Calculated properties

Q: What does r2SCAN meta-GGA give for tetragonal BaLa₃Ag₄ (P4/mmm)?
A: The unscreened plasma energy of free electrons is 4.40 eV, the lowest plasmon is 10.06 eV, the plasmonic quality −ε1/ε2 at 633 nm is 0.06, the sunlight absorbed by an opaque piece is 43 %, the daylight through a 10 nm film is 39 % and the width of hyperbolic range is 0.00 eV.

Q: What does r2SCAN meta-GGA give for tetragonal IrCu₄Zn₅ (P4/mmm)?
A: The width of hyperbolic range is 0.00 eV and the mean interband ε2 from 800 to 2500 nm is 39.

Q: What does GW (G0W0@r²SCAN) give for NaInGe2O6 (C2/c)?
A: The calculated least direct gap is 5.53 eV, the quasiparticle weight at valence top is 0.78, the quasiparticle weight at conduction bottom is 0.84, the calculated band gap with spin-orbit coupling is 5.31 eV and the calculated least direct gap with spin-orbit coupling is 5.54 eV.

Q: What does r2SCAN meta-GGA give for MgRh2ZnGa2 (P-3m1)?
A: The states at the Fermi level per eV per atom of its element (Rh 4d) is 0.45, the states at the Fermi level per eV per atom of its element (Zn 3d) is 0.011, the states at the Fermi level per eV per atom of its element (Ga 4s) is 0.072 and the states at the Fermi level per eV per atom of its element (Ga 4p) is 0.32.